Calculated properties

wurtzite GaN (P63mc), Cr on Ga's site, charge 0, spin 3/2, about C1 symmetry, nucleus: Ga with 4 N at 1.94 to 1.96 Å, 3.16 Å from the atom with the most spin | DD-PBE0 on HSE06 geometries | ⁶⁹Ga nuclear quadrupole coupling eQV_zz/h 4.88 MHz | atomic spin population (Voronoi partitioning) 0.005 electrons